MoReS₂Se₂ (#187), (0001)-plane biaxial strain: -0.5% by GGA-PBE -> density of states within about 0.2 eV of the Fermi level 0.441 states/eV per atom
MoCrSi2 (P21), -1.6% biaxial strain in the (001) plane by r²SCAN (remark: doubtful) -> net magnetic moment 0.4 μB per atom
L10 NiPd by GGA-PBE -> net magnetic moment 0.5 μB per atom
Ti₂MnOs (#225), 6 GPa by SevenNet-0 (machine-learned potential) -> lowest optical phonon at the zone centre (negative if imaginary) 120.8 cm⁻¹